Simulation summary

Task: estimate the LAK on r²SCAN geometries result for a Zn atom (bonded to 4 O; 3.94 Å from the defect) at an O vacancy (charge 0; the missing O was bonded to 2 Ga and 1 Zn; nearest metals Zn at 1.6 Å, Ga at 1.8 Å, Ga at 1.8 Å, Zn at 3.2 Å and In at 3.4 Å) in amorphous InGaZnO4 (cooled at 270 K/ps) (remark: such values missed their lab check; a learned potential made the glass).
Answer: ⁶⁷Zn C_Q -19.0 MHz